First-principles data

formula  space group  system  functional  remark  isotropic hfcc a(³¹P) [MHz]  axial hyperfine parameter b of phosphorus-31 (with A∥ = a + 2b) [MHz]
zinc-blende GaP  F-43m  O on P's site next to S on P's site, charge +1, spin 1/2, about Cs symmetry, nucleus: P with 4 Ga at 2.36 Å, 5.98 Å from the atom with the most spin, mean of 2 alike  HSE06  this charge is never the stable one; the isotropic part lacks core polarization  43.1  5.45
zinc-blende indium(III) phosphide  -  Si on the In site paired with a P antisite on the In site, charge +2, spin 1/2, about Cs symmetry, nucleus: P with 1 Si at 2.28 Å and 2 In at 2.62 Å, with the most spin  DD-PBE0 on HSE06 geometries  the isotropic part lacks core polarization  668  109